Relaxed structures from a DFT study of these cases:
- an O vacancy with added 2 H near the interface of amorphous HfO2 on amorphous SiO2
- an O vacancy near the interface of amorphous HfO2 on amorphous SiO2

They can include metastable forms and reference structures, such as a clean host or a free molecule. Learned potentials proposed many of the starting structures, and made any amorphous part.

A periodic cell (H2Hf40O149Si35), relaxed in HSE06:
226
Lattice="11 0 0 0 11 0 0 0 24.3671" pbc="T T T"
O 7.016 3.678 0.051
Hf 8.022 7.367 0.134
Si 7.991 2.38 0.169
Hf 3.317 10.77 0.213
O 0.791 8.73 0.54
O 1.17 3.277 0.55
O 7.033 1.265 0.917
Hf 4.324 7.6 0.878
O 9.297 2.821 1.063
Hf 10.583 4.644 1.137
O 6.232 8.047 1.184
O 1.63 0.261 1.274
Hf 10.819 10.382 1.344
O 9.026 8.72 1.391
O 8.711 5.847 1.487
Hf 7.274 10.106 1.467
O 3.487 9.309 1.84
O 3.982 0.913 1.858
O 9.029 0.153 1.961
Hf 2.215 2.107 2.053
O 0.652 5.879 2.281
O 4.175 3.403 2.51
O 3.441 6.724 2.462
Hf 5.65 1.975 2.682
O 0.173 1.437 2.913
O 5.841 10.816 2.909
O 7.379 3.024 2.963
O 0.199 9.124 2.976
Hf 9.248 1.895 3.086
O 9.821 4.136 3.21
Hf 7.903 4.976 3.209
Hf 1.63 7.632 3.225
O 7.543 9.155 3.29
O 1.536 3.48 3.396
Hf 9.333 8.293 3.41
Hf 3.729 10.475 3.481
O 5.986 5.523 3.616
Hf 4.016 5.103 3.661
O 2.546 1.024 3.906
O 8.195 0.603 4.346
Hf 0.398 4.992 4.314
O 8.345 6.682 4.322
O 10.92 7.108 4.4
O 2.764 8.78 4.44
O 5.35 1.704 4.611
O 2.201 5.995 4.582
Hf 6.677 10.124 4.831
Hf 1.123 1.988 4.979
O 10.001 2.341 5.16
O 4.688 10.192 5.199
O 3.897 3.908 5.311
O 9.287 9.091 5.308
O 7.654 4.443 5.419
O 6.158 8.2 5.446
O 4.497 6.312 5.558
O 0.288 0.18 5.679
Hf 6.562 6.25 5.679
O 1.288 3.888 5.803
O 10.191 5.304 6.012
Hf 9.207 0.36 6.069
Hf 4.138 8.39 6.124
Hf 9.845 7.306 6.22
Hf 4.451 2.217 6.323
O 2.433 1.656 6.606
Hf 9.091 3.639 6.555
Hf 2.772 5.168 6.571
O 7.303 10.683 6.674
O 8.389 1.855 7.142
O 8.06 6.794 7.053
O 0.487 8.057 7.102
Hf 0.829 10.095 7.226
O 3.19 7.029 7.446
O 2.779 9.712 7.356
O 4.879 0.585 7.531
O 5.925 2.906 7.562
O 9.818 10.338 7.755
O 3.439 3.693 7.928
O 5.089 8.764 7.892
O 0.04 3.064 8.006
O 1.28 5.533 7.994
O 5.854 5.789 8.081
Hf 6.768 1.019 8.202
Hf 1.851 2.259 8.499
O 8.824 4.271 8.467
O 0.906 0.478 8.681
Hf 1.7 7.436 8.763
Hf 4.021 10.35 8.944
Hf 7.817 6.053 8.955
Hf 5.135 4.022 9.229
Hf 10.853 4.659 9.207
O 9.832 6.534 9.175
Hf 4.921 7.384 9.333
O 3.33 1.263 9.536
O 8.442 1.12 9.623
O 0.452 8.962 9.553
O 6.099 10.486 9.555
O 3.217 8.495 9.673
Hf 10.118 10.833 9.727
O 6.944 7.629 9.781
O 3.831 5.792 9.917
O 5.995 2.224 10.015
O 6.899 4.639 10.178
O 1.41 3.561 10.267
O 1.091 6.278 10.444
Hf 8.004 2.919 10.544
O 9.086 9.29 10.627
Hf 10.427 7.689 10.845
O 9.86 3.735 10.862
Hf 7.055 9.406 10.906
O 4.008 3.643 10.993
O 10.853 0.954 11.127
O 5.196 8.383 11.334
O 3.939 10.588 11.332
Hf 4.199 1.674 11.417
Hf 2.614 5.084 11.421
O 8.958 6.617 11.753
Hf 0.285 2.671 11.881
O 7.365 10.832 12.176
Si 4.26 9.331 12.304
O 2.399 1.944 12.399
O 7.923 2.386 12.386
O 0.408 7.836 12.523
H 7.335 8.075 12.791
O 5.501 1.577 12.874
Si 7.055 1.165 13.027
O 1.005 4.406 12.96
O 3.5 5.929 12.963
O 3.009 8.723 13.149
Si 8.339 7.044 13.171
O 5.277 9.778 13.5
Si 1.787 1.398 13.836
O 0.314 2.023 13.785
O 1.695 10.815 13.754
O 7.703 5.815 13.994
O 5.546 7.278 14.109
Si 0.025 7.59 14.059
O 9.418 7.779 14.132
Si 4.421 6.099 14.271
O 9.637 4.188 14.361
Si 0.233 4.581 14.427
Si 2.174 9.428 14.37
O 5.048 4.624 14.549
O 7.53 0.937 14.55
O 0.391 6.161 14.676
Si 5.842 8.794 14.67
O 0.884 8.644 14.912
O 2.766 1.851 15.011
O 7.368 9.319 14.998
Si 8.356 4.847 15.117
Si 7.757 10.779 15.634
O 7.202 3.863 15.715
O 3.683 6.509 15.679
O 3.084 9.681 15.67
O 0.731 3.916 15.811
Si 5.586 3.919 15.91
H 5.152 8.914 15.904
O 4.959 2.456 16.201
O 9.25 10.907 16.257
O 8.903 5.71 16.375
Si 3.435 1.999 16.468
O 6.72 0.042 16.843
O 0.362 1.453 16.828
Si 0.93 2.976 17.1
Si 4.355 6.279 17.145
O 4.999 4.788 17.16
Si 3.271 10.059 17.219
O 3.273 0.652 17.325
O 2.531 3.027 17.328
Si 10.071 0.659 17.433
O 5.667 7.184 17.409
O 4.693 9.654 17.833
Si 8.989 5.756 17.979
O 2.255 9.207 18.136
Si 6.131 10.291 18.121
O 9.189 1.776 18.226
O 3.278 6.696 18.267
O 0.203 3.443 18.474
O 10.367 6.441 18.454
O 8.753 4.288 18.588
O 7.036 9.04 18.592
O 10.479 10.588 18.573
O 7.868 6.628 18.674
Si 6.563 7.502 18.709
Si 9.712 3.09 19.023
Si 2.637 7.947 19.092
O 6.056 0.329 19.333
Si 10.751 7.16 19.848
O 1.317 7.428 19.785
O 5.84 7.142 20.102
O 9.99 8.567 20.129
Si 9.961 10.176 20.053
O 3.62 8.443 20.293
O 8.475 10.729 20.348
Si 7.061 0.465 20.573
O 9.649 2.911 20.643
O 7.223 2.043 20.788
O 10.458 6.154 21.089
Si 4.683 7.563 21.14
O 10.927 10.869 21.159
Si 8.343 2.849 21.609
O 3.89 6.272 21.699
O 6.337 10.84 21.862
O 7.761 4.306 21.971
O 5.395 8.431 22.326
Si 0.431 0.329 22.613
O 0.984 1.869 22.575
Si 10.63 6.602 22.638
O 0.99 7.543 22.599
O 5.174 4.226 22.657
O 2.567 4.112 22.769
Si 3.848 5.137 22.866
O 1.737 10.294 22.946
O 8.55 2.065 23.03
Si 6.136 9.723 22.973
Si 6.664 4.619 23.131
O 9.377 7.463 23.109
Si 1.941 2.809 23.504
Si 1.58 8.692 23.528
O 6.772 6.14 23.571
O 10.753 5.376 23.697
O 10.45 0.03 23.827
O 3.169 8.616 23.843
O 7.497 9.367 23.778
O 3.064 1.816 24.119
O 5.256 10.346 24.193
O 3.91 5.914 24.271

A periodic cell (H2Hf40O149Si35, charge +3, net moment 1 μB), relaxed in HSE06:
226
Lattice="11 0 0 0 11 0 0 0 24.3671" pbc="T T T"
Si 8.042 2.417 0.241
O 7.154 3.833 0.232
Hf 3.35 10.762 0.26
O 0.825 8.741 0.358
O 1.353 3.264 0.532
O 7.047 1.316 0.94
Hf 4.456 7.618 0.917
Hf 10.795 4.665 1.033
O 9.383 2.857 1.064
O 8.96 5.844 1.084
O 6.383 8.025 1.204
Hf 10.862 10.324 1.216
O 1.67 0.276 1.343
O 9.131 8.759 1.322
Hf 7.345 10.09 1.461
O 9.134 0.208 1.911
O 4.01 0.884 1.916
O 3.458 9.236 1.913
Hf 2.299 2.158 2.105
O 0.732 5.942 2.236
O 4.229 3.355 2.536
O 3.601 6.673 2.505
Hf 5.724 1.946 2.63
Hf 7.943 4.942 2.572
O 0.32 9.083 2.857
O 5.923 10.784 2.868
O 0.297 1.632 2.99
O 7.476 3.003 2.976
Hf 9.324 1.926 3.093
O 9.823 4.226 3.07
Hf 1.796 7.647 3.196
O 7.713 9.192 3.27
O 1.665 3.607 3.404
Hf 9.484 8.27 3.37
O 6.126 5.288 3.549
Hf 3.764 10.467 3.506
Hf 4.061 5.049 3.751
O 8.345 6.516 3.842
O 2.733 1.139 4.122
Hf 0.341 5.079 4.226
O 8.309 0.614 4.342
O 0.056 7.161 4.405
O 2.793 8.806 4.482
O 5.492 1.653 4.562
O 2.255 6.004 4.609
Hf 6.796 10.146 4.781
Hf 1.072 2.106 4.944
O 4.802 10.138 5.13
O 9.92 2.472 5.234
Hf 6.81 6.311 5.29
O 9.438 8.992 5.263
O 0.231 0.266 5.413
O 3.745 3.849 5.418
O 6.305 8.231 5.392
O 4.736 6.272 5.463
O 1.082 3.97 5.819
O 9.993 5.386 5.762
Hf 9.235 0.56 6.121
Hf 4.263 1.973 6.053
Hf 4.287 8.307 6.105
Hf 10.102 7.379 6.285
O 7.5 4.899 6.614
Hf 2.563 5.163 6.596
O 7.4 10.739 6.642
O 2.197 1.59 6.699
Hf 9.214 3.778 6.856
Hf 1.131 10.248 6.858
O 8.244 7.247 7.001
O 3.002 9.703 7.025
O 0.64 8.285 7.235
O 4.858 0.491 7.345
O 8.371 1.955 7.316
O 5.59 2.795 7.385
O 3.172 6.969 7.421
O 10.24 10.59 7.673
O 5.142 8.683 7.911
O 0.994 5.704 7.971
Hf 6.676 1.019 8.121
O 10.903 3.087 8.107
O 3.045 3.786 8.063
Hf 7.771 6.097 8.542
O 1.579 0.057 8.703
Hf 1.661 2.18 8.672
O 5.717 5.59 8.724
Hf 3.784 10.482 8.778
O 8.533 4.129 8.942
Hf 1.724 7.397 8.919
Hf 4.854 3.787 8.977
Hf 10.689 4.757 9.334
O 3.565 1.608 9.435
Hf 4.885 7.43 9.402
O 8.3 10.924 9.399
O 9.482 6.452 9.639
O 7.03 7.727 9.614
O 3.169 8.674 9.583
Hf 10.338 10.552 9.627
O 5.751 10.78 9.58
O 6.294 2.503 9.841
O 0.294 8.714 9.845
O 3.328 6.166 9.996
O 1.355 3.588 10.335
O 0.034 1.242 10.357
Hf 7.122 9.621 10.394
O 0.859 6.18 10.572
Hf 7.892 3.392 10.784
O 4.045 3.751 10.948
O 9.85 3.89 11.112
Hf 10.341 7.486 11.178
O 5.257 8.535 11.175
O 9.348 9.364 11.207
O 7.043 5.039 11.308
O 3.734 10.716 11.262
Hf 4.198 1.735 11.373
Hf 2.538 5.073 11.412
H 7.479 5.798 11.733
Hf 0.183 2.59 11.808
H 8.923 9.816 11.971
Si 4.248 9.431 12.065
O 8.303 1.99 12.187
O 7.388 10.498 12.178
O 2.381 1.923 12.292
O 8.726 6.874 12.434
O 5.745 1.584 12.571
Si 7.219 0.966 12.845
O 0.43 7.563 12.833
O 3.044 8.648 12.879
O 3.378 5.845 13.038
O 0.842 4.233 13.067
O 5.132 9.896 13.374
O 0.232 1.526 13.513
Si 1.806 1.347 13.72
Si 8.851 6.599 13.973
O 2.221 10.827 13.981
O 5.29 7.38 14.209
O 9.505 4.9 14.285
Si 4.304 6.046 14.317
Si 2.549 9.319 14.253
O 7.48 0.81 14.443
Si 0.377 7.483 14.421
Si 0.241 4.608 14.513
O 5.101 4.649 14.563
Si 5.422 8.923 14.615
O 2.572 2.213 14.825
O 9.787 7.617 14.799
O 7.583 6.139 14.861
O 0.804 6.033 14.981
O 1.357 8.603 15.034
O 6.767 9.409 15.346
O 3.859 9.279 15.436
Si 8.241 4.798 15.516
O 0.293 3.593 15.737
O 3.529 6.34 15.724
Si 7.54 10.855 15.718
O 7.13 3.68 15.78
Si 5.499 3.88 15.934
O 4.763 2.462 16.166
Si 3.227 1.98 16.276
O 9.048 10.824 16.316
O 3.046 0.42 16.664
O 9.177 5.038 16.756
O 0.17 1.286 16.909
O 6.682 0.39 16.97
Si 3.478 9.935 17.017
Si 0.694 2.813 17.112
O 5.057 4.811 17.192
Si 4.223 6.207 17.186
O 2.308 2.84 17.286
O 5.304 7.407 17.387
Si 9.848 0.574 17.529
O 2.472 8.947 17.742
O 4.759 9.956 17.898
O 7.55 6.487 18.132
Si 8.878 5.631 18.233
Si 6.232 10.463 18.203
O 9.043 1.777 18.31
O 3.122 6.431 18.338
O 7.08 9.09 18.39
O 0.04 3.415 18.46
Si 6.471 7.586 18.515
O 10.095 6.589 18.584
O 10.22 10.495 18.658
Si 2.627 7.856 18.97
O 8.664 4.325 19.138
Si 9.632 3.031 19.184
O 6.133 0.329 19.515
O 1.179 7.735 19.566
Si 10.7 7.271 19.903
O 5.957 7.257 20.003
O 3.631 8.353 20.143
Si 9.893 10.187 20.218
O 9.876 8.583 20.367
O 8.453 10.77 20.652
Si 7.063 0.572 20.787
O 9.751 2.736 20.781
O 7.25 2.161 20.864
O 10.676 6.134 21.05
Si 4.764 7.601 21.048
O 0.034 10.901 21.119
Si 8.425 2.854 21.716
O 4.087 6.271 21.661
O 6.248 0.068 22.071
O 7.985 4.345 22.132
O 5.421 8.569 22.185
O 1.161 1.905 22.524
O 1.251 7.549 22.455
Si 0.583 0.379 22.556
Si 10.913 6.588 22.584
O 5.365 4.244 22.715
O 2.776 4.108 22.771
Si 4.029 5.163 22.862
O 1.881 10.332 22.894
O 9.656 7.457 23.048
Si 6.134 9.778 23.002
O 8.516 2.031 23.114
Si 6.822 4.703 23.209
Si 1.732 8.713 23.428
Si 2.135 2.8 23.479
O 6.873 6.253 23.522
O 0.105 5.365 23.611
O 7.558 9.405 23.691
O 10.578 0.11 23.756
O 3.287 8.646 23.868
O 3.214 1.764 24.099
O 4.063 5.971 24.253
Hf 8.214 7.484 24.317
O 5.32 10.234 24.346

A periodic cell (Hf40O149Si35, charge +2), relaxed in r2SCAN:
224
Lattice="11 0 0 0 11 0 0 0 24.3671" pbc="T T T"
O 7.08 3.692 0.118
Hf 8.121 7.363 0.132
Si 8.061 2.38 0.218
Hf 3.325 10.757 0.23
O 0.845 8.679 0.477
O 1.288 3.275 0.558
O 7.087 1.237 0.909
Hf 4.422 7.634 0.894
O 9.384 2.819 1.091
Hf 10.701 4.63 1.152
O 1.631 0.271 1.288
O 6.347 8.012 1.272
Hf 10.85 10.292 1.27
O 8.809 5.763 1.359
O 9.124 8.704 1.407
Hf 7.349 10.079 1.485
O 4.017 0.869 1.853
O 3.425 9.252 1.886
O 9.136 0.168 1.977
Hf 2.29 2.133 2.076
O 0.665 5.946 2.317
O 4.232 3.35 2.439
O 3.517 6.703 2.446
Hf 5.729 1.934 2.592
O 7.461 2.966 2.934
O 5.917 10.793 2.868
O 0.299 1.619 3
Hf 7.949 4.932 3.032
O 0.292 9.113 2.965
Hf 9.34 1.902 3.123
O 9.882 4.157 3.235
Hf 1.753 7.652 3.2
O 7.694 9.214 3.329
O 1.719 3.622 3.39
O 6.014 5.452 3.502
Hf 9.449 8.294 3.458
Hf 3.765 10.471 3.486
Hf 4.009 5.031 3.603
O 2.658 1.081 3.955
O 8.369 6.634 4.132
Hf 0.42 5.059 4.35
O 8.321 0.62 4.406
O 5.492 1.682 4.542
O 10.996 7.136 4.52
O 2.803 8.797 4.47
O 2.267 6.035 4.584
Hf 6.769 10.178 4.822
Hf 1.18 2.08 4.961
O 4.784 10.183 5.142
O 10.019 2.4 5.247
O 3.915 3.922 5.297
O 7.656 4.41 5.387
Hf 6.666 6.281 5.438
O 6.284 8.235 5.388
O 9.405 9.045 5.388
O 0.35 0.246 5.574
O 4.617 6.298 5.558
O 1.314 3.953 5.825
O 10.191 5.305 6.092
Hf 4.258 8.373 6.095
Hf 9.298 0.423 6.159
Hf 4.522 2.198 6.18
Hf 9.975 7.335 6.337
O 2.494 1.717 6.579
Hf 9.034 3.664 6.574
Hf 2.822 5.235 6.566
O 7.434 10.655 6.686
O 8.073 6.745 6.995
O 2.976 9.748 7.049
Hf 1.061 10.094 6.994
O 8.495 1.848 7.349
O 0.59 8.098 7.261
O 4.944 0.582 7.362
O 5.928 2.932 7.449
O 3.213 7.074 7.451
O 10.148 10.378 7.751
O 5.165 8.808 7.864
O 3.434 3.812 7.97
O 1.273 5.56 8.023
O 0.075 3.008 8.061
Hf 6.769 0.938 8.197
O 5.749 5.796 8.301
Hf 1.91 2.267 8.46
O 1.526 0.22 8.639
O 8.749 4.251 8.577
Hf 3.851 10.521 8.775
Hf 7.768 6.15 8.914
Hf 1.793 7.36 8.956
Hf 5.19 3.966 9.085
Hf 10.872 4.664 9.201
O 9.743 6.521 9.325
Hf 4.936 7.543 9.345
O 3.619 1.564 9.431
O 8.266 0.073 9.5
O 3.217 8.707 9.584
O 5.775 10.699 9.593
O 7.043 7.816 9.678
Hf 10.265 10.486 9.729
O 6.389 2.348 9.843
O 0.489 8.764 9.852
O 3.494 6.167 9.993
O 1.463 3.547 10.268
O 6.892 4.875 10.394
Hf 7.997 3.301 10.606
O 0.959 6.136 10.552
Hf 7.223 9.704 10.615
O 10.788 1.102 10.675
O 4.133 3.755 10.914
O 9.925 3.881 10.937
O 9.222 9.167 10.919
Hf 10.381 7.519 11.069
O 5.282 8.536 11.233
O 3.732 10.719 11.283
Hf 4.164 1.737 11.377
Hf 2.621 5.079 11.385
Hf 0.269 2.614 11.771
Si 4.25 9.434 12.088
O 8.841 6.616 12.186
O 2.365 1.95 12.293
O 7.346 10.764 12.251
O 8.029 2.361 12.354
O 5.553 1.664 12.74
O 0.458 7.672 12.731
O 3.028 8.667 12.902
Si 7.082 1.176 12.972
O 0.904 4.303 13.013
O 3.421 5.862 13.03
O 5.118 9.914 13.409
O 0.241 1.683 13.573
Si 1.801 1.405 13.748
Si 8.845 6.465 13.742
O 2.166 10.867 13.99
O 9.531 4.816 14.217
Si 2.477 9.347 14.249
Si 4.301 6.063 14.344
O 5.28 7.406 14.286
Si 0.309 7.526 14.306
Si 0.271 4.632 14.458
O 7.366 0.964 14.567
O 5.09 4.659 14.608
O 7.557 6.037 14.628
O 9.69 7.564 14.583
Si 5.381 8.96 14.666
O 2.632 2.248 14.828
O 0.765 6.094 14.901
O 1.252 8.646 15.003
Si 8.248 4.798 15.437
O 6.695 9.495 15.424
O 3.779 9.292 15.454
O 0.352 3.657 15.719
O 3.486 6.338 15.739
O 7.14 3.709 15.838
Si 7.483 10.936 15.782
Si 5.505 3.897 15.98
O 4.783 2.469 16.232
Si 3.239 2.002 16.299
O 9.022 10.855 16.306
O 3.005 0.446 16.688
O 9.176 5.168 16.662
O 0.158 1.323 16.888
Si 3.42 9.949 17.03
O 6.699 0.444 17.101
Si 0.696 2.851 17.09
O 5.038 4.834 17.23
Si 4.19 6.224 17.201
O 2.308 2.866 17.299
O 5.271 7.43 17.388
Si 9.842 0.591 17.513
O 2.411 8.976 17.787
O 4.729 9.966 17.87
O 7.551 6.548 18.101
Si 8.868 5.67 18.172
O 9.028 1.786 18.297
Si 6.179 10.476 18.272
O 0.011 3.461 18.422
O 3.09 6.454 18.357
Si 6.435 7.592 18.527
O 7.03 9.104 18.461
O 10.107 6.569 18.608
O 10.226 10.505 18.643
O 8.607 4.336 19.029
Si 2.591 7.871 19.005
Si 9.6 3.064 19.139
O 6.008 0.287 19.62
O 1.169 7.696 19.662
O 5.906 7.195 19.998
Si 10.667 7.248 19.953
O 3.624 8.389 20.15
Si 9.862 10.185 20.198
O 9.844 8.581 20.364
O 8.407 10.756 20.593
O 9.728 2.794 20.736
Si 7.029 0.555 20.825
O 7.236 2.142 20.877
O 10.564 6.13 21.118
Si 4.733 7.594 21.055
O 10.967 10.908 21.136
Si 8.421 2.865 21.703
O 3.996 6.294 21.666
O 7.919 4.348 22.084
O 6.305 0.054 22.164
O 5.439 8.546 22.18
O 1.128 7.509 22.539
Si 0.486 0.344 22.6
O 1.044 1.882 22.585
O 5.279 4.249 22.662
Si 10.774 6.563 22.672
O 2.676 4.119 22.77
Si 3.948 5.165 22.857
O 1.789 10.293 22.923
Si 6.152 9.727 23.044
O 8.609 2.036 23.089
Si 6.753 4.648 23.186
O 9.526 7.426 23.16
Si 2.042 2.807 23.496
Si 1.672 8.674 23.482
O 6.815 6.187 23.581
O 10.937 5.332 23.706
O 10.481 0.007 23.789
O 3.253 8.625 23.824
O 7.549 9.328 23.768
O 3.154 1.775 24.078
O 4.003 5.965 24.253
O 5.285 10.163 24.361

A periodic cell (Hf40O149Si35, charge -2), relaxed in r2SCAN:
224
Lattice="11 0 0 0 11 0 0 0 24.3671" pbc="T T T"
O 7.04 3.641 0.083
Si 8.021 2.342 0.187
Hf 8.01 7.344 0.221
Hf 3.329 10.76 0.234
O 1.173 3.274 0.591
O 0.831 8.721 0.668
O 7.052 1.222 0.908
Hf 4.311 7.575 0.915
O 9.314 2.77 1.103
Hf 10.545 4.612 1.19
O 6.217 8.044 1.222
O 1.642 0.271 1.304
O 8.678 5.807 1.541
O 9.021 8.675 1.473
Hf 7.285 10.088 1.527
Hf 10.831 10.411 1.48
O 3.543 9.318 1.837
O 3.996 0.901 1.874
O 9.002 0.126 2.042
Hf 2.236 2.113 2.094
O 0.606 5.863 2.314
O 4.126 3.372 2.526
O 3.403 6.714 2.483
Hf 5.641 1.958 2.727
O 5.854 10.809 2.945
O 0.128 1.325 2.954
O 7.369 2.994 3.006
O 0.169 9.122 3.079
Hf 9.219 1.872 3.176
O 9.793 4.103 3.255
Hf 7.863 4.971 3.304
Hf 1.572 7.594 3.266
O 1.461 3.436 3.411
O 7.519 9.11 3.351
Hf 9.311 8.259 3.528
Hf 3.732 10.46 3.502
O 5.949 5.487 3.594
Hf 4 5.091 3.691
O 2.533 1.004 3.927
O 8.174 0.564 4.42
Hf 0.35 4.958 4.383
O 8.33 6.641 4.412
O 2.761 8.764 4.414
O 10.9 7.072 4.484
O 5.33 1.698 4.64
O 2.169 5.962 4.601
Hf 6.666 10.068 4.906
Hf 1.1 1.943 5.026
O 9.974 2.328 5.209
O 4.679 10.18 5.221
O 3.867 3.856 5.302
O 9.246 9.049 5.412
O 7.603 4.417 5.498
O 6.122 8.145 5.483
O 4.47 6.262 5.583
O 0.256 0.151 5.753
O 1.272 3.845 5.819
Hf 6.538 6.207 5.879
O 10.144 5.263 6.084
Hf 4.084 8.375 6.134
Hf 9.178 0.31 6.158
Hf 4.437 2.193 6.38
Hf 9.826 7.256 6.39
O 2.405 1.62 6.633
Hf 2.772 5.132 6.586
Hf 9.044 3.595 6.662
O 7.275 10.618 6.751
O 0.523 8.069 7.111
O 8.341 1.812 7.197
O 8.02 6.829 7.172
O 2.773 9.755 7.288
Hf 0.827 10.096 7.324
O 3.15 7.01 7.449
O 4.864 0.556 7.548
O 5.914 2.881 7.602
O 9.781 10.302 7.841
O 3.432 3.656 7.922
O 1.266 5.455 7.943
O 5.052 8.775 7.868
O 10.979 3.029 7.991
O 5.85 5.772 8.06
Hf 6.718 0.943 8.308
Hf 1.812 2.224 8.532
O 8.781 4.284 8.56
O 0.864 0.465 8.787
Hf 1.613 7.354 8.774
O 9.948 6.612 8.954
Hf 4.005 10.312 8.982
Hf 5.116 4.017 9.246
Hf 10.835 4.632 9.21
Hf 7.876 6.154 9.182
Hf 4.856 7.356 9.27
O 3.335 1.261 9.515
O 3.104 8.475 9.582
O 0.401 8.902 9.62
O 8.435 1.158 9.658
O 6.843 7.73 9.723
O 5.997 10.48 9.685
Hf 9.992 10.773 9.834
O 3.761 5.745 9.88
O 5.975 2.221 10.045
O 6.83 4.656 10.213
O 1.409 3.477 10.256
O 1.008 6.102 10.371
Hf 7.999 2.969 10.551
O 9.02 9.195 10.673
O 9.895 3.671 10.881
Hf 10.402 7.637 10.893
O 4.007 3.618 11.034
O 10.812 0.86 11.232
O 8.76 6.374 11.221
O 4.967 8.193 11.206
Hf 6.953 9.269 11.253
O 3.798 10.527 11.303
Hf 4.24 1.621 11.377
Hf 2.605 5.066 11.439
Hf 0.31 2.591 11.896
O 7.653 10.928 12.091
Si 4.23 9.248 12.21
O 0.852 7.565 12.287
O 2.418 1.914 12.358
O 7.871 2.508 12.413
Si 8.079 7.094 12.664
O 5.54 1.427 12.827
O 3.509 5.965 12.934
Si 7.14 1.161 12.988
O 1.014 4.39 12.992
O 5.629 9.606 13.011
O 9.584 7.766 13.15
O 3.113 8.763 13.271
Si 0.115 7.569 13.708
O 0.384 1.964 13.817
O 7.849 5.903 13.787
Si 1.918 1.509 13.876
O 2.111 10.957 14.107
Si 4.439 6.176 14.246
O 5.571 7.328 14.166
O 9.663 4.19 14.408
Si 0.24 4.639 14.442
O 7.585 0.957 14.531
O 5.041 4.678 14.53
O 0.703 8.811 14.544
Si 2.198 9.413 14.453
O 0.285 6.255 14.617
Si 5.754 8.98 14.707
O 2.863 2.282 14.916
O 7.46 9.318 14.937
Si 8.383 5.003 15.013
O 3.622 6.523 15.644
Si 7.827 10.763 15.588
O 7.227 4.056 15.684
O 0.778 4.029 15.855
Si 5.614 4.044 15.905
O 2.823 9.225 15.913
O 5.051 2.555 16.249
O 9.334 10.918 16.224
O 8.912 5.902 16.281
Si 3.507 2.098 16.384
O 0.399 1.509 16.811
O 6.86 0.076 16.858
O 3.298 0.608 16.933
Si 0.98 3.023 17.107
Si 4.325 6.402 17.1
O 4.993 4.909 17.155
Si 3.286 10.035 17.21
Si 10.109 0.696 17.406
O 2.58 2.994 17.379
O 5.647 7.304 17.363
O 4.729 9.723 17.82
Si 8.992 5.841 17.889
Si 6.18 10.333 18.087
O 9.209 1.814 18.189
O 3.266 6.867 18.24
O 8.799 4.338 18.439
O 10.355 6.51 18.449
O 2.311 9.438 18.373
O 0.243 3.472 18.491
O 7.833 6.633 18.626
O 7.051 9.076 18.632
O 10.527 10.656 18.589
Si 6.545 7.543 18.68
Si 9.718 3.144 18.969
Si 2.642 8.062 19.169
O 6.077 0.383 19.302
O 1.31 7.486 19.813
Si 10.741 7.204 19.859
O 5.82 7.144 20.072
O 9.97 8.611 20.127
Si 9.98 10.226 20.055
O 8.504 10.813 20.316
O 3.625 8.456 20.408
Si 7.062 0.485 20.56
O 9.598 2.984 20.594
O 7.185 2.06 20.845
O 10.445 6.191 21.102
Si 4.711 7.538 21.176
O 10.911 10.868 21.224
Si 8.336 2.876 21.617
O 3.923 6.23 21.717
O 6.373 10.768 21.821
O 7.746 4.328 22.006
O 5.453 8.369 22.37
O 0.94 1.852 22.643
Si 0.395 0.305 22.698
O 5.167 4.186 22.72
Si 10.587 6.588 22.677
O 0.945 7.535 22.687
O 2.546 4.093 22.777
Si 3.84 5.107 22.898
O 8.599 2.084 23.031
Si 6.165 9.701 22.985
O 1.708 10.272 23.017
O 9.325 7.441 23.144
Si 6.658 4.602 23.191
Si 1.928 2.796 23.542
Si 1.565 8.671 23.62
O 10.7 5.341 23.722
O 6.739 6.118 23.654
O 7.506 9.367 23.834
O 3.169 8.58 23.86
O 10.424 10.992 23.922
O 3.074 1.808 24.121
O 5.239 10.369 24.141
O 3.874 5.885 24.302
